Calculations on the (11$\bar{2}$0) face of SrCaNI in R$\bar{3}$m (7.7 Å thick film) with PBEsol+D3(BJ) yield a calculated direct band gap of 1.447 eV. Calculations on the (001) surface of Na4InBr5 in I4/m (12.2 Å film) with hybrid DFT (HSE06) yield a calculated direct band gap of 4.155 eV.